DFT results

r²SCAN+rVV10 gives the band of the Si-H stretch of SiH bonded to Ge and two Si (one mode per cell) at the reacting site before the step SiH2Cl2(g) → SiHCl2* + H* (at two bonded surface atoms (bare Ge and bare Ge)) on otherwise H-saturated Si(110) surface (1.3 nm² cell) a harmonic frequency ω of 2129 cm^-1, an anharmonic vibrational frequency in the Morse approximation of 2049 cm^-1 and a harmonic frequency with H replaced by D of 1531 cm^-1.
HSE06 gives a Ta dopant on a Zr site (Ta_Zr) in monoclinic ZrO2 (in its lowest form at each charge) (remark: not checked against measurements) an E(+/0) - E_VBM of 4.62 eV, a pressure dependence of the (+1/0) level above EV, d(ET − EV)/dP of 10 meV/GPa and a d[EC − ε(+1/0)]/dP of -14 meV/GPa.
optB88-vdW//rev-vdW-DF2 gives the reaction Si(CH3)3(OC(CF3)(CHC(CF3)(O)))* → hfac* + Si(CH3)3* on Ru(0001) (hfac: hexafluoroacetylacetonate) (remark: the same calculation in rev-vdW-DF2 missed its lab check) a transition-state energy relative to the adsorbed reactant of 1.10 eV and a transition-state energy relative to the gas-phase reactant of -1.73 eV.
PBEsol ΔSCF on HSE06 geometries gives an Al atom (bonded to 4 O at 1.78 to 1.88 Å; 2.0 Å from the defect's centre; 4.9 Å into the amorphous Al2O3 from the interface at the Ga face (0001) of Al0.25Ga0.75N) at an O vacancy (charge 0; 3.9 Å into the amorphous Al2O3 from the interface at the N face (000-1) of Al0.25Ga0.75N) in a stack of Al2O3-on-Al0.25Ga0.75N heterostructure with (0001) substrate orientation (remark: atoms' shifts narrowly missed their lab check; one small model of the interface; the glass has partly ordered; the frozen core made Al's shifts 12% off in test molecules) a ΔEB(Al 2p) relative to the same atom in the defect-free system of -0.18 eV, a contribution of initial-state effects to the aluminum 2p XPS shift compared with the same atom without the defect of 0.14 eV and an Al 2p ΔBE, final-state part (with defect minus without, same atom) of -0.32 eV.